First-principles data

Within HSE06 hybrid DFT, the O_i–B_C center in 4H-carborundum (4H polytype, charge 0, spin 1/2, on the hexagonal site of C, about Cs symmetry, nucleus: C with 4 Si at 1.86 to 1.90 Å, 3.0 Å from the atom with the most spin, mean of 2 alike) (remark: this charge is never the stable one) is found to have a smallest-magnitude principal value of the ¹³C hyperfine tensor of 14.6 MHz, a middle principal component of the carbon-13 HFC tensor (ordered by magnitude) of 14.8 MHz, a ¹³C hyperfine tensor eigenvalue with the largest absolute value of 24.6 MHz and a part of the ¹³C hyperfine constant a_iso due to core-electron spin polarization of -3.20 MHz.